Formula & Space group & System & Functional & Remark & Result \\
\hline
LiNaO & P4/nmm, #129 & - & WC & - & calculated Eg 3.2 eV \\
Hf2ZrTiO8 & P2, #3 & - & GW (G0W0 from PBE) & - & calculated minimum direct band gap 4.754 eV \\
Zr3TiSnAl3 & Pm, #6 & - & PW91 & doubtful & density of states at the Fermi energy 0.605 states/eV per atom \\
Li2GeWO6 & P4/m, #83 & - & revPBE & - & effective mass of electrons 0.31 mₑ \\
HfMoO5 & C2/m, #12 & - & DFT (r2SCAN) & - & frequency of the lowest Γ-point optical mode (negative values denote imaginary frequencies) 46.58 cm^-1 \\
Ge7Si & Amm2, #38 & +4.5% shear, axes [001] and [100] & DFT (PBE) & - & strain energy per atom 7.800 meV/atom; τ 2.414 GPa \\
HfPtSi & F-43m, #216 & +2% biaxial (110) strain at constant perpendicular cell length & DFT (PBE) & - & average nearest-neighbor distance 2.660 angstrom; shortest bond length from Hf to its first coordination sphere 2.669 angstrom; maximum distance from Hf to its first-shell neighbors 2.681 angstrom \\
NaTaN2 & R-3m, #166 & biaxially strained by +4.5% in the (0001) plane & DFT (r2SCAN) & - & calculated Eg 1.7 eV \\
PbCdS2 & P4/mmm, #123 & - & DFT (PBEsol) & - & c33 142.5 GPa; c44 21.59 GPa; Poisson's ratio from the Hill-averaged bulk and shear moduli 0.300; longitudinal acoustic velocity (polycrystalline average) 3.946 km s⁻¹; aggregate shear-wave velocity VS 2.110 km s⁻¹; Debye temperature derived from elastic moduli 247.6 K \\
rock-salt LiCl & - & at a pressure of 1.5 GPa & DFT (r2SCAN) & doubtful & hole eff. mass (directional harmonic avg.) 1.136 mₑ \\
Li3Co2NiO6 & C2/m & +1.6% biaxial strain in the (001) plane & DFT (PBEsol) & - & DOS within ~0.4 eV of EF 0.440 states/eV per atom; electron spin polarization in an energy window around EF 37.93 %; maximum local spin moment 0.836 μB; strain energy per atom 3.150 meV/atom; average in-plane stress (tensile positive) 4.197 GPa \\
ScBi2GaO6 & R3, #146 & - & DFT (PBE) & - & density 7.831 g/cm^3; average nearest-neighbor distance 2.071 angstrom; cell parameter a 5.681 angstrom; length of lattice vector c 14.31 angstrom; average Ga-site bond length (6 nearest neighbors) 2.044 angstrom \\
NbW2MoSe8 & Pmm2 & -0.75% biaxial strain in the (010) plane & DFT (PBE) & doubtful: the average over energy may be far from the value at the Fermi level itself, and can even change the other way & DOS within ~0.4 eV of EF 0.257 states/eV per atom \\
Pt2Ni2SiGe3 & Pm, #6 & - & PET-OMat-S (machine-learned potential) & without LO-TO splitting & highest-frequency Γ mode without LO–TO splitting 337 cm^-1 \\
Sn2Ge2SSe3 & Pm, #6 & at a pressure of 4.5 GPa & GW (G0W0 from PBE) & - & calculated Eg 0.3 eV \\
BiFe2AlO6 & R3, #146 & - & DFT (r2SCAN) & - & net magnetization 0.0 μ_B/atom \\